r2SCAN meta-GGA run on Ba₂Sr₂Ir₂O₉ (space group P3̄m1) finished: electronic DOS in a window of about ±0.4 eV centered on the Fermi energy = 0.290 states/eV per atom, spin polarisation near the Fermi level = -84.85 %, maximum site-projected spin moment = 1.143 μ_B
HSE06 hybrid DFT run on Zr3PdNiCuAl3 (space group P-6) finished: electronic DOS in a window of about ±0.4 eV centered on the Fermi energy = 0.461 states/eV per atom
TM run on Hf₂Ta₃VC₆ (space group P3m1), neutral v_C (site 2 of 6), cell size N_atoms = 48 finished: electronic DOS in a window of about ±0.4 eV centered on the Fermi energy = 0.307 states/eV per atom
HSE03 run on Ti₂Sn₃SSe₉ (space group Cm) finished: electronic DOS in a window of about ±0.4 eV centered on the Fermi energy = 0.251 states/eV per atom
HSE06 hybrid DFT run on WRu₃Si₂ (space group P4/mmm), Ge_Si, 12.5% Ge-doped finished: electronic DOS in a window of about ±0.4 eV centered on the Fermi energy = 0.303 states/eV per atom
revTPSS run on Ba₂HfMoO₆ (space group Fm3̄m), neutral Mo_Hf, cell size N_atoms = 40 (remark: doubtful) finished: electronic DOS in a window of about ±0.4 eV centered on the Fermi energy = 0.355 states/eV per atom, spin polarisation near the Fermi level = 14.78 %, net magnetic moment of the simulation cell (spin only) = 1.42 μ_B, maximum site-projected spin moment = 1.103 μ_B
r2SCAN meta-GGA run on Ti₂Te₃ (space group R3̄), neutral V_Ti (8-fold site), cell size N_atoms = 30 finished: electronic DOS in a window of about ±0.4 eV centered on the Fermi energy = 0.694 states/eV per atom
r2SCAN meta-GGA run on Ta₅Mo (space group P4/mmm) finished: electronic DOS in a window of about ±0.4 eV centered on the Fermi energy = 1.111 states/eV per atom
optB88-vdW run on Mg₃La₄ (space group Cmmm) finished: electronic DOS in a window of about ±0.4 eV centered on the Fermi energy = 1.493 states/eV per atom
rev-vdW-DF2 run on Co₂ZrSi₂ (space group I4/mmm) finished: electronic DOS in a window of about ±0.4 eV centered on the Fermi energy = 0.565 states/eV per atom
HSE06 hybrid DFT run on IrNi (space group R3̄m), Au_Ni, substituted fraction x = 1/16 finished: electronic DOS in a window of about ±0.4 eV centered on the Fermi energy = 0.804 states/eV per atom
r2SCAN meta-GGA run on Mg₆CoNiAu₄ (space group I4/mmm) finished: electronic DOS in a window of about ±0.4 eV centered on the Fermi energy = 0.327 states/eV per atom, spin polarisation near the Fermi level = -4.81 %, maximum site-projected spin moment = 1.596 μ_B
r2SCAN meta-GGA run on full-Heusler MnCo₂Al, Si_Al, substituted fraction x = 1/8 finished: electronic DOS in a window of about ±0.4 eV centered on the Fermi energy = 0.628 states/eV per atom, spin polarisation near the Fermi level = 33.79 %, net magnetic moment of the simulation cell (spin only) = 33.61 μ_B, maximum site-projected spin moment = 3.058 μ_B
HSE06 hybrid DFT run on CoPd₅ (space group R32), Fe_Co, substituted fraction x = 1/4 finished: electronic DOS in a window of about ±0.4 eV centered on the Fermi energy = 0.593 states/eV per atom, spin polarisation near the Fermi level = -46.13 %, net magnetic moment of the simulation cell (spin only) = 15.78 μ_B, maximum site-projected spin moment = 3.866 μ_B
v2-sregTM run on rock-salt CdO finished: electronic DOS in a window of about ±0.4 eV centered on the Fermi energy = 0.290 states/eV per atom
AM05 run on TaNb₂AlB₈ (space group P6/mmm), W_Ta, substituted fraction x = 1/4 finished: electronic DOS in a window of about ±0.4 eV centered on the Fermi energy = 0.260 states/eV per atom
r2SCAN meta-GGA run on YZnAl (space group P6̄2m) finished: electronic DOS in a window of about ±0.4 eV centered on the Fermi energy = 0.408 states/eV per atom
DFT (PBEsol) run on TiAl3-type TaPd₃, Sn_Ta, 11.1% Sn-doped finished: electronic DOS in a window of about ±0.4 eV centered on the Fermi energy = 0.393 states/eV per atom
r2SCAN+D3(BJ)-ATM run on CeRu₂P₂ (space group I4/mmm), Se_P, substituted fraction x = 1/10 finished: electronic DOS in a window of about ±0.4 eV centered on the Fermi energy = 1.129 states/eV per atom
r2SCAN meta-GGA run on Ru3Rh3Co (space group R3m), Cu substituting for Ru (site 3 of 3), 8.33% Cu finished: electronic DOS in a window of about ±0.4 eV centered on the Fermi energy = 1.123 states/eV per atom, spin polarisation near the Fermi level = -8.22 %, net magnetic moment of the simulation cell (spin only) = 13.07 μ_B, maximum site-projected spin moment = 2.182 μ_B
SOGGA run on Ba₂LaRuS₆ (space group Fm3̄m) (remark: not the ground state) finished: electronic DOS in a window of about ±0.4 eV centered on the Fermi energy = 0.931 states/eV per atom, maximum site-projected spin moment = 0.000 μ_B
r2SCAN+rVV10 run on MnFeCo₂Ni₄ (space group P4̄m2) finished: electronic DOS in a window of about ±0.4 eV centered on the Fermi energy = 0.689 states/eV per atom, spin polarisation near the Fermi level = -52.93 %, maximum site-projected spin moment = 3.519 μ_B
HSE06 hybrid DFT run on Au₄GeBi₂ (space group P2₁/m), neutral Geᵢ, cell size N_atoms = 28 finished: electronic DOS in a window of about ±0.4 eV centered on the Fermi energy = 0.319 states/eV per atom
HISS run on Ca₂MgPt₄Ge₃ (space group C222), neutral V_Pt (site 2 of 3), cell size N_atoms = 30 finished: electronic DOS in a window of about ±0.4 eV centered on the Fermi energy = 0.351 states/eV per atom
DFT (PBEsol) run on Mg₄CuO₅ (space group I4/mmm), Au_Cu, substituted fraction x = 1/5 finished: electronic DOS in a window of about ±0.4 eV centered on the Fermi energy = 0.208 states/eV per atom, spin polarisation near the Fermi level = -6.47 %, net magnetic moment of the simulation cell (spin only) = 0.737 μ_B, maximum site-projected spin moment = 0.128 μ_B
DFT (PBEsol) run on La₁₄InSn (space group P4/mmm) finished: electronic DOS in a window of about ±0.4 eV centered on the Fermi energy = 1.297 states/eV per atom
r2SCAN meta-GGA run on Ba₂Mg₃In₄Al (space group P4̄m2) finished: electronic DOS in a window of about ±0.4 eV centered on the Fermi energy = 0.412 states/eV per atom
r2SCAN meta-GGA run on Hf4CuP (space group P4/mcc), Ni substituting for Cu, 1 in 4 finished: electronic DOS in a window of about ±0.4 eV centered on the Fermi energy = 0.777 states/eV per atom
DFT (PBEsol) run on Nb4InGaB2 (space group P-6m2), Ge substituting for In, 1 in 4 finished: electronic DOS in a window of about ±0.4 eV centered on the Fermi energy = 0.327 states/eV per atom
HISS run on D022 VAl3 (space group I4/mmm), Ag substituting for Al (site 1 of 2), 1 in 27 finished: electronic DOS in a window of about ±0.4 eV centered on the Fermi energy = 0.307 states/eV per atom
WC run on AuBe5-type UPt₅ finished: electronic DOS in a window of about ±0.4 eV centered on the Fermi energy = 1.352 states/eV per atom, spin polarisation near the Fermi level = 45.48 %, maximum site-projected spin moment = 0.716 μ_B
r2SCAN+SOC run on La₈Ga₂Si (space group P1̄), neutral Gaᵢ, cell size N_atoms = 33 finished: electronic DOS in a window of about ±0.4 eV centered on the Fermi energy = 1.000 states/eV per atom